First-principles data

- bare AlAs (110) surface, reaction GaCl(g) → GaCl* (adsorption of a growth species), 1.36 nm² surface cell: r²SCAN+rVV10 change in the cell's outward dipole (with the molecule adsorbed, from the slab before adsorption) 0.08 e Å
- slab of Si$_{0.5}$Ge$_{0.5}$(100) with OH and H bonded to the Si and Ge atoms of each dimer, respectively, on alternating sides of the row, etch step (*GeH)(*Si)2Si(OH) + HF(g) + HF(g) → (*GeH)(*Si)SiF(OH) + *SiH + HF(g) (HF breaking the Si-Si back bond, with a second HF as the proton's relay), central Si, starting bonds to O/Si/Si/Ge = 1.66/2.35/2.36/2.47 Å, dissociation of the 2.35 Å bond, 1.22 nm² per cell: r²SCAN+rVV10 (remark: one random arrangement of the alloy) ΔZPE‡ (relative to the adsorbed state) -0.17 eV, ΔE$_{ZPE}$ of the transition state vs. separated reactants 0.00 eV, ZPE correction to the coadsorption energy of both molecules before reaction 0.16 eV, vibrational zero-point energy of the separated products relative to that of the separated reactants 0.03 eV
- Al [Fm-3m], interstitial S, most stable site, S next to 4 Al, S taken from S2 gas: PBEsol on rescaled r²SCAN geometries (remark: not checked against measurements) solution energy E$_{sol}$ excluding zero-point energy 0.81 eV, impurity solution energy after r2SCAN zero-point correction 0.85 eV
- InGaZnO4 (R3m) with I on 1.56% of the O sites (7.7×10²⁰ cm⁻³), crystal with Ga and Zn in separate layers, periodic array of neutral dopants, site beside 1 Ga and 3 Zn, at the undoped r2SCAN lattice, no spin-orbit coupling: LAK on r²SCAN geometries (remark: not checked against measurements) Fermi level relative to the conduction band minimum in the rigid-band model of the undoped host with the same number of electrons 0.971 eV, DOS at the Fermi level in the rigid-band approximation (undoped host, same electron density) 1.5e+21 per eV per cm³